Calculated properties

crystal & system & functional & remark & BE(C 1s) relative to E$_{vac}$ of the surface prior to adsorption (single-line experimental calibration) [eV] \\
\hline
TiO$_{2}$(001) (anatase, hydroxylated, terminal OH at 4.7 nm⁻²) & C atom (in C7H18NSi, which has no bond to the surface; bonded to 2 H and 2 C; one of 2 alike) of reacted trimethyl(pyrrolidino)silane (turned into C7H18NSi (with H from the slab, with no bond to the surface)), adsorbed at an areal density of 0.78/nm² & r²SCAN ΔSCF on r²SCAN+rVV10 geometries & its lab check passed, but had no case like this; the real surface's full reconstruction is left out; other products may be lower & 290.94 \\